DFT results

- hydroxylated wurtzite ZnO(0001) (5.6 bridging OH/nm²), surface Zn atom (bonded to 3 O, and to O of the adsorbate; 1.1 Å below the adsorbate-free surface's top heavy atom; one of 2 alike) beside the adsorbed product of the step OH* + AcOH → OAc* + H2O, adsorption density 0.92 nm⁻²: PBEsol ΔSCF on r2SCAN+rVV10 geometries (remark: the slab has an unscreened polarization field; the slab's own field lowers the top's lines by roughly 0.2 eV against the substrate's; the product may have lower forms) Zn 2p3/2 CLS relative to the substrate component 0.21 eV